orthorhombic Ag6SnBi [Pmm2]
functional: DFT-PBE
formation energy: 0.01 eV per atom

rhombohedral AsSbSe2Te [R3m]
functional: SevenNet-0+D3(BJ) (machine-learned potential)
formation energy: -0.14 eV per atom

Ag2Cr3BiO8 [R-3m]
functional: PBE+U
formation energy: -1.64 eV per atom

rhombohedral AgAlC2O6 [R-3]
functional: DFT (LDA)
formation energy: -1.90 eV per atom